Relaxed structures from a DFT study of S on P's site at the Ga core of the 30° Shockley partial in GaP (F-43m)

They can include metastable forms and reference structures, such as a clean host or a free molecule. Learned potentials proposed many of the starting structures, and made any amorphous part.

The defect in the dipole's cell (Ga288P287S, charge +1), relaxed in r2SCAN:
576
Lattice="20.6184 -18.908 0.9328 19.5518 18.908 -0.8187 0 0 15.4207" pbc="T T T"
P 12.015 9.045 -0.345
Ga 27.619 9.829 -0.275
P 16.532 5.897 -0.176
Ga 25.437 6.673 -0.197
P 18.739 9.033 -0.157
P 25.41 9.029 -0.2
Ga 14.259 9.82 -0.225
Ga 20.967 9.814 -0.151
P 14.287 12.191 -0.2
P 21.068 2.742 -0.067
Ga 16.597 3.54 -0.111
Ga 23.283 3.531 -0.093
P 23.221 5.888 -0.145
Ga 18.764 6.673 -0.144
P 20.97 12.174 -0.117
Ga 16.534 12.962 -0.127
Ga 23.191 12.958 -0.144
P 23.213 15.318 -0.072
Ga 21.177 0.385 0.044
P 16.599 15.326 -0.042
Ga 18.843 16.131 -0.018
P 12.471 -0.442 0.141
Ga 14.626 0.397 0.052
Ga 25.824 -2.746 0.229
Ga 12.493 -2.808 0.278
P 28.169 -6.668 0.388
P 30.413 -3.44 0.387
Ga 10.316 -6.059 0.452
Ga 30.409 -5.845 0.48
P 10.346 -3.745 0.457
P 8.069 -6.738 0.572
Ga 5.865 -2.79 0.689
Ga 32.686 -2.798 0.807
P 5.908 -0.413 0.824
Ga 3.761 0.425 0.93
P 39.649 -0.407 1.063
Ga 37.457 0.411 1.12
S 32.905 -0.36 1.239
P 4.06 2.773 1.157
Ga 6.331 3.543 1.22
P 6.385 5.905 1.32
Ga 33.161 3.613 1.442
P 33.202 5.955 1.477
Ga 8.64 6.661 1.5
P 9.214 -0.603 1.616
P 10.985 2.697 1.625
P 30.958 2.882 1.596
Ga 28.755 6.73 1.61
P 28.743 9.075 1.632
Ga 10.894 9.854 1.558
Ga 13.213 3.53 1.732
P 13.161 5.892 1.658
P 26.557 5.902 1.723
Ga 15.4 6.677 1.737
P 15.385 9.041 1.716
Ga 24.299 9.811 1.736
P 17.722 2.747 1.84
P 24.403 2.747 1.839
Ga 19.946 3.53 1.849
Ga 26.609 3.542 1.776
P 19.883 5.888 1.791
Ga 22.106 6.671 1.783
P 22.079 9.029 1.773
Ga 17.623 9.817 1.768
P 17.639 12.18 1.803
P 24.295 12.168 1.766
Ga 19.87 12.967 1.821
P 28.895 -0.4 1.87
Ga 24.531 0.39 1.935
P 19.921 15.329 1.903
Ga 22.149 16.13 1.884
P 15.649 -0.4 2.033
P 22.322 -0.404 1.973
Ga 11.306 0.373 1.995
Ga 17.86 0.392 1.991
P 18.016 -16.135 2.122
Ga 20.244 -15.338 2.09
P 20.233 -3.544 2.107
Ga 15.777 -2.758 2.133
Ga 22.456 -2.76 2.11
P 20.298 -12.98 2.165
Ga 15.867 -12.178 2.221
Ga 22.531 -12.194 2.176
P 15.868 -9.825 2.245
P 22.551 -9.833 2.203
Ga 24.787 -9.052 2.246
Ga 18.089 -9.042 2.203
P 18.067 -6.685 2.188
P 24.779 -6.689 2.22
Ga 20.29 -5.902 2.172
P 13.572 -3.562 2.223
P 26.973 -3.537 2.199
Ga 13.612 -5.921 2.264
Ga 27.014 -5.9 2.291
Ga 9.191 -2.891 2.309
Ga 29.201 -2.717 2.255
Ga 30.891 0.669 2.334
P 29.279 -9.864 2.392
Ga 11.418 -9.074 2.372
P 11.404 -6.725 2.4
P 31.531 -6.667 2.443
Ga 6.957 -5.961 2.512
Ga 33.781 -5.915 2.645
P 6.975 -3.609 2.563
Ga 7.215 0.391 2.631
P 33.838 -3.532 2.736
Ga 36.113 -2.781 2.821
P 2.735 -0.409 2.863
Ga 0.541 0.406 2.92
P 36.332 -0.417 3.015
P 7.5 2.71 3.135
Ga 34.182 0.421 3.22
P 34.248 2.785 3.334
Ga 32.096 6.724 3.427
Ga 9.78 3.444 3.478
Ga 29.882 3.696 3.547
P 9.774 5.835 3.459
P 29.859 6.016 3.536
P 12.014 9.044 3.512
Ga 12.012 6.662 3.561
Ga 14.255 9.829 3.629
Ga 27.631 9.834 3.577
P 14.349 2.742 3.702
P 27.726 2.756 3.695
Ga 16.586 3.529 3.748
P 16.526 5.89 3.68
P 23.228 5.891 3.708
Ga 18.76 6.671 3.712
Ga 25.443 6.683 3.656
P 18.74 9.032 3.698
P 25.416 9.039 3.653
Ga 20.969 9.817 3.704
P 14.275 12.203 3.655
P 20.98 12.18 3.737
Ga 16.522 12.97 3.73
Ga 23.206 12.968 3.71
Ga 27.8 0.375 3.823
P 21.073 2.744 3.785
Ga 23.286 3.532 3.761
P 16.575 15.334 3.82
P 23.258 15.334 3.781
Ga 18.817 16.13 3.841
P 19.002 -0.401 3.91
P 25.608 -0.406 3.9
Ga 14.473 0.391 3.931
Ga 21.208 0.388 3.89
P 21.335 -16.136 4.013
Ga 23.576 -15.339 4.024
Ga 19.113 -2.758 4.026
P 12.23 -0.418 4.039
Ga 16.919 -15.336 4.068
P 16.964 -12.976 4.135
P 23.642 -12.979 4.107
Ga 19.189 -12.19 4.102
P 19.2 -9.83 4.129
Ga 21.429 -9.047 4.127
P 21.411 -6.687 4.109
Ga 16.953 -5.905 4.117
Ga 23.643 -5.908 4.133
P 16.901 -3.548 4.057
P 23.587 -3.549 4.06
Ga 12.44 -2.772 4.138
Ga 25.815 -2.757 4.094
Ga 25.885 -12.2 4.17
P 25.915 -9.833 4.188
Ga 14.759 -9.049 4.185
P 14.738 -6.696 4.176
P 28.17 -6.669 4.244
P 30.437 -3.451 4.246
P 12.546 -9.844 4.268
Ga 28.159 -9.049 4.294
Ga 10.26 -5.902 4.316
Ga 30.409 -5.844 4.338
P 10.222 -3.511 4.327
P 8.061 -6.72 4.427
Ga 5.937 -2.79 4.538
P 6.187 -0.423 4.633
Ga 32.718 -2.747 4.676
Ga 3.942 0.398 4.752
Ga 31.008 0.628 4.798
P 39.575 -0.407 4.928
Ga 37.381 0.406 5.006
P 4.091 2.76 5.002
P 33.053 -0.422 5.091
Ga 6.349 3.531 5.061
P 6.395 5.898 5.163
Ga 33.181 3.624 5.297
P 33.208 5.965 5.338
Ga 8.644 6.66 5.349
P 30.985 2.882 5.433
Ga 10.893 9.857 5.414
P 10.942 2.672 5.505
P 13.149 5.876 5.517
Ga 28.752 6.736 5.49
P 28.742 9.079 5.494
Ga 13.193 3.506 5.597
Ga 26.602 3.545 5.613
P 19.884 5.888 5.645
P 26.554 5.905 5.577
Ga 15.391 6.669 5.591
Ga 22.108 6.669 5.635
P 15.38 9.036 5.566
P 22.077 9.027 5.627
Ga 17.619 9.815 5.621
Ga 24.298 9.807 5.592
P 24.289 12.162 5.626
P 29.054 -0.348 5.731
P 17.727 2.748 5.691
P 24.397 2.747 5.694
Ga 19.949 3.53 5.701
P 17.638 12.179 5.652
Ga 19.87 12.968 5.67
P 19.924 15.331 5.746
Ga 22.152 16.135 5.723
P 15.67 -0.405 5.83
P 22.302 -0.406 5.842
Ga 17.874 0.392 5.811
Ga 24.503 0.389 5.815
Ga 20.229 -15.338 5.949
P 17.999 -16.137 5.983
P 20.293 -12.978 6.022
Ga 22.525 -12.188 6.033
P 18.066 -6.683 6.048
Ga 20.289 -5.902 6.031
P 13.575 -3.567 6.044
P 20.23 -3.544 5.968
Ga 15.779 -2.763 5.972
Ga 22.451 -2.762 5.969
Ga 11.175 0.364 6.044
Ga 15.871 -12.173 6.08
P 15.87 -9.82 6.106
P 22.551 -9.828 6.058
Ga 18.091 -9.04 6.062
Ga 24.788 -9.046 6.104
P 24.784 -6.682 6.076
Ga 13.617 -5.925 6.104
Ga 27.022 -5.888 6.145
P 26.993 -3.52 6.052
Ga 29.229 -2.687 6.096
P 29.28 -9.866 6.245
Ga 11.418 -9.078 6.195
P 11.407 -6.73 6.191
P 31.529 -6.668 6.301
Ga 6.951 -5.972 6.379
Ga 9.158 -2.889 6.377
Ga 33.779 -5.913 6.516
P 6.95 -3.625 6.457
P 33.826 -3.547 6.614
P 2.761 -0.401 6.65
Ga 36.089 -2.767 6.693
Ga 0.559 0.406 6.725
Ga 7.083 0.409 6.685
P 36.272 -0.403 6.927
P 7.462 2.737 7.013
P 9.156 -0.597 7.063
Ga 34.072 0.428 7.069
P 34.239 2.79 7.2
Ga 9.756 3.464 7.348
P 9.765 5.847 7.317
Ga 32.087 6.733 7.285
Ga 29.884 3.6 7.393
P 29.872 5.955 7.387
Ga 12.009 6.665 7.416
P 12.014 9.044 7.366
Ga 27.62 9.829 7.434
P 27.705 2.775 7.543
P 16.532 5.898 7.534
Ga 25.437 6.673 7.513
P 25.41 9.029 7.509
Ga 14.259 9.821 7.485
P 14.286 12.189 7.51
Ga 27.871 0.424 7.625
P 14.372 2.742 7.555
P 21.068 2.742 7.642
Ga 16.596 3.541 7.598
Ga 23.283 3.53 7.617
P 23.221 5.888 7.564
Ga 18.764 6.674 7.565
P 18.738 9.034 7.552
Ga 20.966 9.814 7.559
P 20.968 12.175 7.592
Ga 16.529 12.968 7.583
Ga 23.19 12.958 7.565
P 23.212 15.318 7.638
P 25.663 -0.394 7.729
P 16.593 15.331 7.666
Ga 18.835 16.133 7.692
P 18.964 -0.399 7.772
Ga 14.626 0.397 7.763
Ga 21.178 0.384 7.753
P 21.341 -16.137 7.858
Ga 16.907 -15.337 7.932
Ga 23.582 -15.342 7.867
P 16.884 -3.543 7.914
P 23.595 -3.543 7.913
Ga 19.1 -2.756 7.882
Ga 25.823 -2.747 7.941
P 12.471 -0.442 7.851
P 16.963 -12.977 7.993
P 23.644 -12.982 7.953
Ga 19.187 -12.19 7.959
Ga 25.889 -12.21 8.019
P 19.203 -9.83 7.985
P 25.916 -9.84 8.041
Ga 14.748 -9.045 8.042
Ga 21.431 -9.046 7.984
P 14.723 -6.689 8.034
P 21.416 -6.686 7.964
Ga 16.942 -5.902 7.974
Ga 23.646 -5.903 7.987
Ga 12.493 -2.809 7.988
P 12.527 -9.821 8.125
Ga 28.158 -9.053 8.147
P 28.167 -6.672 8.099
P 30.425 -3.452 8.101
Ga 10.316 -6.06 8.162
Ga 30.405 -5.841 8.192
P 10.347 -3.745 8.168
P 8.07 -6.739 8.281
Ga 5.864 -2.791 8.398
Ga 32.69 -2.704 8.536
P 5.906 -0.413 8.533
Ga 3.759 0.425 8.639
P 39.642 -0.406 8.772
Ga 37.442 0.4 8.832
P 32.868 -0.357 8.947
P 4.059 2.773 8.867
Ga 6.33 3.542 8.93
P 6.384 5.904 9.03
Ga 33.161 3.609 9.158
P 33.201 5.955 9.191
Ga 8.639 6.66 9.211
P 9.214 -0.603 9.326
P 10.985 2.697 9.335
P 30.952 2.888 9.322
Ga 28.755 6.733 9.322
P 28.742 9.077 9.342
Ga 10.893 9.856 9.268
Ga 13.213 3.53 9.443
P 13.161 5.892 9.368
P 26.557 5.903 9.433
Ga 15.4 6.677 9.448
P 15.385 9.04 9.426
Ga 24.3 9.811 9.446
P 17.722 2.748 9.549
P 24.402 2.747 9.549
Ga 26.608 3.543 9.487
P 19.883 5.889 9.501
Ga 22.106 6.671 9.492
P 22.079 9.029 9.482
Ga 17.622 9.818 9.478
P 17.638 12.181 9.511
P 24.294 12.168 9.475
Ga 19.869 12.967 9.53
P 28.886 -0.39 9.592
Ga 24.529 0.389 9.645
Ga 19.946 3.53 9.558
P 19.92 15.33 9.61
Ga 22.147 16.13 9.594
P 15.65 -0.399 9.743
P 22.32 -0.404 9.682
Ga 11.305 0.373 9.705
Ga 17.86 0.393 9.701
P 18.012 -16.141 9.833
Ga 20.236 -15.341 9.801
P 20.232 -3.544 9.818
Ga 15.777 -2.758 9.844
Ga 22.454 -2.76 9.82
P 20.297 -12.982 9.876
Ga 15.864 -12.178 9.934
Ga 22.529 -12.196 9.886
P 22.55 -9.834 9.914
Ga 18.089 -9.042 9.914
P 18.067 -6.685 9.898
P 24.777 -6.69 9.931
Ga 20.29 -5.902 9.883
P 13.572 -3.561 9.933
P 26.97 -3.537 9.909
Ga 29.198 -2.709 9.946
P 15.868 -9.824 9.957
Ga 24.785 -9.053 9.957
Ga 13.612 -5.92 9.975
Ga 27.012 -5.899 9.999
Ga 9.19 -2.891 10.019
Ga 30.936 0.63 9.951
P 29.279 -9.866 10.102
Ga 11.418 -9.074 10.085
P 11.405 -6.725 10.111
P 31.532 -6.669 10.153
Ga 6.957 -5.961 10.222
P 6.974 -3.61 10.273
Ga 7.214 0.39 10.341
Ga 33.783 -5.916 10.359
P 33.841 -3.551 10.441
Ga 36.106 -2.779 10.534
P 2.734 -0.409 10.572
Ga 0.539 0.405 10.627
P 36.335 -0.419 10.74
Ga 34.146 0.368 10.844
P 7.499 2.71 10.845
P 34.248 2.755 11.041
Ga 32.096 6.722 11.138
Ga 9.78 3.444 11.189
P 9.774 5.835 11.17
P 12.014 9.043 11.222
Ga 29.879 3.702 11.255
P 29.857 6.022 11.25
Ga 12.012 6.661 11.271
Ga 14.257 9.824 11.342
Ga 27.631 9.835 11.288
P 14.349 2.742 11.412
P 27.723 2.76 11.406
P 16.527 5.89 11.391
P 23.227 5.891 11.418
Ga 18.76 6.671 11.422
Ga 25.443 6.683 11.366
P 18.74 9.032 11.407
P 25.416 9.04 11.363
Ga 20.969 9.817 11.414
P 14.28 12.195 11.366
P 20.98 12.18 11.446
Ga 16.525 12.965 11.441
Ga 23.206 12.968 11.42
Ga 27.791 0.379 11.53
P 21.072 2.744 11.495
Ga 16.587 3.529 11.458
Ga 23.285 3.532 11.471
P 16.582 15.328 11.526
P 23.258 15.334 11.49
P 19.002 -0.401 11.621
P 25.6 -0.405 11.612
Ga 14.474 0.391 11.642
Ga 21.208 0.388 11.601
Ga 18.821 16.129 11.551
P 21.334 -16.137 11.722
Ga 23.574 -15.339 11.734
Ga 19.113 -2.758 11.737
P 12.23 -0.418 11.75
Ga 16.905 -15.344 11.776
P 16.963 -12.982 11.845
P 23.641 -12.979 11.817
Ga 19.186 -12.192 11.811
P 19.199 -9.832 11.839
Ga 21.428 -9.048 11.837
P 21.41 -6.688 11.819
Ga 16.953 -5.905 11.827
Ga 23.641 -5.908 11.843
P 16.901 -3.548 11.767
P 23.585 -3.55 11.77
Ga 12.44 -2.772 11.848
Ga 25.812 -2.755 11.801
Ga 25.884 -12.2 11.88
P 25.915 -9.833 11.898
Ga 14.759 -9.049 11.896
P 14.738 -6.696 11.886
P 30.436 -3.448 11.946
P 12.547 -9.845 11.98
Ga 28.159 -9.048 12.003
P 28.17 -6.669 11.952
Ga 10.26 -5.902 12.026
Ga 30.409 -5.839 12.041
P 10.222 -3.511 12.038
P 8.061 -6.72 12.137
Ga 5.937 -2.79 12.248
P 6.187 -0.423 12.344
Ga 32.721 -2.743 12.365
Ga 30.993 0.633 12.432
Ga 3.943 0.398 12.461
P 39.585 -0.409 12.643
Ga 37.391 0.403 12.701
P 4.091 2.76 12.712
P 33.036 -0.419 12.793
Ga 6.349 3.531 12.771
P 6.395 5.899 12.874
Ga 33.18 3.609 12.986
P 33.21 5.954 13.047
P 30.984 2.874 13.133
Ga 8.644 6.661 13.059
Ga 10.894 9.857 13.123
P 10.942 2.672 13.215
P 13.149 5.875 13.228
Ga 28.751 6.738 13.201
P 28.741 9.08 13.206
Ga 13.193 3.506 13.308
Ga 26.6 3.547 13.32
P 26.553 5.906 13.289
Ga 15.392 6.667 13.303
Ga 22.108 6.669 13.345
P 15.382 9.033 13.279
P 22.078 9.027 13.337
Ga 17.621 9.812 13.332
Ga 24.298 9.807 13.302
P 24.289 12.163 13.336
P 29.055 -0.337 13.432
P 17.727 2.747 13.402
P 24.396 2.747 13.405
Ga 19.949 3.53 13.412
P 19.885 5.888 13.355
P 17.641 12.176 13.363
Ga 19.873 12.966 13.381
Ga 22.155 16.135 13.434
P 15.671 -0.405 13.54
Ga 17.875 0.392 13.522
Ga 24.5 0.389 13.527
P 19.927 15.329 13.456
P 22.3 -0.406 13.554
P 17.999 -16.14 13.69
Ga 20.228 -15.339 13.659
P 20.293 -12.979 13.732
Ga 22.525 -12.189 13.743
Ga 20.288 -5.903 13.741
P 20.229 -3.545 13.679
Ga 15.779 -2.763 13.683
Ga 22.451 -2.762 13.679
Ga 15.87 -12.176 13.786
P 15.869 -9.823 13.816
P 22.551 -9.828 13.769
Ga 18.09 -9.042 13.772
Ga 24.788 -9.046 13.814
P 18.065 -6.685 13.759
P 24.785 -6.682 13.786
Ga 13.616 -5.924 13.814
P 13.575 -3.567 13.755
P 26.992 -3.52 13.76
Ga 29.221 -2.67 13.781
Ga 11.175 0.364 13.755
Ga 11.418 -9.077 13.905
P 11.407 -6.73 13.902
Ga 27.023 -5.887 13.852
P 29.281 -9.865 13.955
P 31.53 -6.665 14.008
Ga 6.951 -5.972 14.089
Ga 9.158 -2.888 14.087
Ga 33.782 -5.922 14.224
P 6.95 -3.625 14.167
P 33.84 -3.543 14.304
Ga 36.109 -2.78 14.4
P 2.766 -0.401 14.362
Ga 0.566 0.406 14.435
Ga 7.083 0.409 14.396
P 36.299 -0.416 14.641
Ga 34.121 0.429 14.694
P 7.462 2.738 14.723
P 9.156 -0.596 14.773
P 34.233 2.779 14.911
P 9.766 5.847 15.027
Ga 32.087 6.73 14.988
Ga 9.757 3.464 15.058
Ga 29.882 3.595 15.083
P 29.873 5.95 15.097
Ga 12.009 6.664 15.127
Ga 27.872 0.426 15.321
P 14.372 2.742 15.265
P 27.704 2.776 15.252
P 25.665 -0.393 15.441
P 18.964 -0.4 15.484
P 21.343 -16.137 15.567
Ga 16.909 -15.343 15.638
Ga 23.584 -15.341 15.577
P 16.884 -3.543 15.625
P 23.596 -3.543 15.623
Ga 19.1 -2.757 15.593
P 16.961 -12.982 15.701
P 23.646 -12.981 15.663
Ga 19.186 -12.193 15.668
Ga 25.891 -12.208 15.729
P 19.202 -9.832 15.695
Ga 21.43 -9.047 15.694
P 14.723 -6.69 15.744
P 21.416 -6.686 15.674
Ga 16.942 -5.902 15.684
Ga 23.647 -5.904 15.697
P 12.527 -9.824 15.834
P 25.918 -9.838 15.751
Ga 14.748 -9.047 15.751
Ga 28.161 -9.051 15.857
